First-principles data

Within r²SCAN, O$_{8}$Ra$_{3}$Ta$_{2}$ (R$\bar{3}$m) is found to have an electron effective mass of 0.39 mₑ.
Within r2SCAN+rVV10, Cl$_{6}$K$_{2}$RbSb (R3) is found to have a ΔH$_{f}$ of -1.8 eV/atom.